DFT results

| crystal | symmetry | theory | result |
|---|---|---|---|
| LiCo(SeO4)2 | C2/m | r2SCAN+U | asymptotic Curie temperature -29 K |
| ordered Sc2CuGa0.5Al0.5 | R-3m | r2SCAN meta-GGA | worst-axis ρ_0λ 18.8 ×10⁻¹⁶ Ω m² |
| K3HoY2Se6 | C2/m | r2SCAN+rVV10 | energy separation between the two highest valence bands 0.00 eV |
| Sc6Pt5Ag | Immm | r2SCAN meta-GGA | real part of the dielectric function at 633 nm -5.9; ε″(633 nm) 6.0 |
| NiAs-type CrTe | - | r2SCAN meta-GGA | free-carrier plasma energy without interband screening 3.10 eV; smallest principal Drude plasma energy ħω_p 2.62 eV; ħω of the lowest plasmon 18.28 eV; solar absorptance α_s (opaque) 56 %; visible light transmittance of a 10 nm film 67 %; width of the hyperbolic region 0.00 eV |
| MgHfZr | I4mm | r2SCAN meta-GGA | Hf NQCC (absolute value) 91.6 MHz; highest-frequency Hf NQR line 19.6 MHz; principal component of the electric field gradient at the zirconium site -2.47 ×10²¹ V/m²; asymmetry parameter of the electric field gradient at Zr 0.00; Zr NQCC (absolute value) 10.5 MHz; highest-frequency Zr NQR line 3.16 MHz |
| HfFeGe2 | P4/nmm | r2SCAN meta-GGA | density of electronic states at ε_F 0.38 per eV per atom |
| LaBiIn2Se4 | P2/m | r2SCAN+rVV10 | compression modulus 39 GPa |
| K4TiO4 | P-1 | r2SCAN meta-GGA | m_h* (14° from b) 7.7 m0; hole effective mass at 15° from the a* axis 12 m0; hole band mass in a direction inclined at 15° to [001] 24 m0 |
| K3GdP2 | Ibam | r2SCAN+rVV10 | electron density-of-states effective mass 0.38 m0; effective density of states for electrons at T = 300 K 5.9e+18 cm⁻³; CB1–CB2 separation within the CBM spin channel 0.29 eV; spin splitting between the conduction band edges 0.02 eV; effective mass of a hole (m*_h) 1.2 m0; density of states effective mass of holes 1.4 m0 |
| CaHCl2 | C2/m | r2SCAN+rVV10 | energy separation between the two highest valence bands 0.01 eV |
| Co3Si | Pmmn | r2SCAN meta-GGA | principal component of the electric field gradient at the silicon site 0.48 ×10²¹ V/m²; asymmetry parameter of the electric field gradient at Si 0.94 |
| ZrV2Se4 | Cm | r2SCAN meta-GGA | electron density-of-states effective mass 1.7 m0; effective density of states for electrons at T = 300 K 5.4e+19 cm⁻³; CB1–CB2 separation within the CBM spin channel 0.57 eV; effective mass of a hole (m*_h) 3.0 m0; density of states effective mass of holes 4.1 m0; effective valence band density of states (300 K) 2.1e+20 cm⁻³ |
| Th4Si3S | I4/mmm | r2SCAN meta-GGA | density of states at the Fermi level with spin-orbit coupling 0.42 per eV per atom |
| Sr3Pd8Bi | R3m | r2SCAN meta-GGA | unscreened plasma frequency 2.34 eV; rms Fermi velocity ⟨v_F²⟩^(1/2) 2.70 ×10⁵ m/s; product of electrical resistivity ρ and carrier mean free path λ 26.1 ×10⁻¹⁶ Ω m²; ω_p,min 1.82 eV; maximum plasma frequency 2.57 eV; resistivity scaling figure of merit ρλ for the best axis 22.2 ×10⁻¹⁶ Ω m² |
| Sr2PdCu6Si | R-3m | r2SCAN meta-GGA | density of electronic states at ε_F 0.36 per eV per atom |